DFT results

AlPtZr (space group No. 62) by r2SCAN meta-GGA → modulus of rigidity 63 GPa, modulus of elasticity 168 GPa
K3Sc(PO4)2 (space group P-3) by r2SCAN+rVV10 → modulus of rigidity 38 GPa, modulus of elasticity 95 GPa
Bi2LaLi2K (space group No. 164) by r2SCAN meta-GGA → modulus of rigidity 20.3 GPa, modulus of elasticity 47.3 GPa
Ga4Ir4Ca (space group No. 139) by r2SCAN meta-GGA → modulus of rigidity 73.3 GPa, modulus of elasticity 190 GPa
BiZr3 (space group No. 82) by r2SCAN meta-GGA → modulus of rigidity 44 GPa, modulus of elasticity 115 GPa
LuRh2In (space group Fm-3m) by r2SCAN meta-GGA → modulus of rigidity 72 GPa, modulus of elasticity 188 GPa
Zn2Au3PdZr2 (space group No. 115) by GGA-PBE → modulus of rigidity 9 GPa, modulus of elasticity 28 GPa
AlSc (space group No. 63) by r2SCAN meta-GGA → modulus of rigidity 45 GPa, modulus of elasticity 113 GPa